Simulation summary

formula, symmetry, system, method, remark, result, experiment
hexagonal AlB2, "P6/mmm, No. 191", -, MN12-L, -, electronic DOS in a window of about ±0.4 eV centered on the Fermi energy 0.114 states/eV per atom, -
monoclinic Ga2Au2ScLa, "C2/m, No. 12", -, DFT-LDA, -, electronic DOS in a window of about ±0.4 eV centered on the Fermi energy 0.610 states/eV per atom, -
cubic Nb3Se, "Pm-3n, No. 223", -, vdW-DF3-opt1, -, electronic DOS in a window of about ±0.4 eV centered on the Fermi energy 0.584 states/eV per atom; highest Γ-point phonon frequency of the simulation cell 279.1 cm^-1, -
TaNbGa2, Pm, -, AM05, -, electronic DOS in a window of about ±0.4 eV centered on the Fermi energy 0.288 states/eV per atom, -
trigonal Pt5Se6Te4, "P3m1, No. 156", -, optB86b-vdW, -, electronic DOS in a window of about ±0.4 eV centered on the Fermi energy 0.347 states/eV per atom, -
SnPbGe2CSi3, Pm, -, optB88-vdW, doubtful, electronic DOS in a window of about ±0.4 eV centered on the Fermi energy 0.316 states/eV per atom, -
Zr2TiAg3Zn3In3, Cmm2, -, GGA-PBEsol, -, electronic DOS in a window of about ±0.4 eV centered on the Fermi energy 0.495 states/eV per atom; G_H 42.28 GPa; modulus of elasticity (Hill average) 111.9 GPa; highest Γ-point phonon frequency of the simulation cell 221.8 cm^-1; ΔH_mix relative to TiAgZnIn (P4mm) and ZrAgZnIn (P4mm) 2.739 meV/atom; ν_VRH 0.324, -
LTO CuLa2O4, -, -, GGA-PBEsol, -, electronic DOS in a window of about ±0.4 eV centered on the Fermi energy 0.154 states/eV per atom, -
θ-MnN, -, -, AM05, -, electronic DOS in a window of about ±0.4 eV centered on the Fermi energy 0.455 states/eV per atom; maximum local spin moment 3.142 μB, "MnN (θ, tetragonally distorted rocksalt, I4/mmm): ordered moment 3.3 μB (for Mn, 298 K, neutron powder diffraction)"
Mn8BC3, P422, -, GGA-PBEsol, -, electronic DOS in a window of about ±0.4 eV centered on the Fermi energy 1.106 states/eV per atom; G_H 108.2 GPa; modulus of elasticity (Hill average) 295.0 GPa; highest Γ-point phonon frequency of the simulation cell 611.3 cm^-1; ν_VRH 0.363; v_L (polycrystal) 7.875 km s⁻¹, -
Pt4AlGa3Ge4, P-43m, +2% uniaxial strain along [001], vdW-DF2, -, electronic DOS in a window of about ±0.4 eV centered on the Fermi energy 0.399 states/eV per atom; energy relative to the unstrained structure 1.108 meV/atom; uniaxial stress (tension positive) 0.868 GPa, -
tetragonal CdZnO2, "P4/mmm, No. 123", -, GGA-PBEsol, -, electronic DOS in a window of about ±0.4 eV centered on the Fermi energy 0.142 states/eV per atom; ΔH_mix relative to ZnO (Fm-3m) and CdO (Fm-3m) 105.7 meV/atom, -
monoclinic Sn4ScZrY2, "Cm, No. 8", -, r²SCAN+SOC, -, electronic DOS in a window of about ±0.4 eV centered on the Fermi energy 0.465 states/eV per atom; ΔH_mix relative to YScSn2 (Amm2) and YZrSn2 (Amm2) -3.154 meV/atom, -
ZrNb2ReS8, P3m1, "+1.6% biaxial strain in the (0001) plane, other dimensions held", v2-sregTM, -, electronic DOS in a window of about ±0.4 eV centered on the Fermi energy 0.604 states/eV per atom; spin polarization ratio near the Fermi energy 0.13 %; maximum local spin moment 0.246 μB, -
rhombohedral Tl6Si5, "R-3c, No. 167", -, GGA-PBEsol, -, electronic DOS in a window of about ±0.4 eV centered on the Fermi energy 0.301 states/eV per atom; G_H 19.21 GPa; modulus of elasticity (Hill average) 50.93 GPa; elastic constant C11 70.97 GPa; elastic constant C12 35.30 GPa; elastic constant C13 36.08 GPa, -
Ti3Al, Fmmm, -, r²SCAN, -, electronic DOS in a window of about ±0.4 eV centered on the Fermi energy 0.998 states/eV per atom, -